[MACE-MPA-0 (machine-learned potential)] CuPdPtFe (I-4m2), neutral Pd-on-Pt antisite defect, 32-atom cell, from the pure elements: energy of formation = 0.26 eV
[HSE06 hybrid DFT] iron digermanide, (100) thin film, about 9 Å thick, with Sn for the outermost Ge: net spin moment = 0.76 μB/atom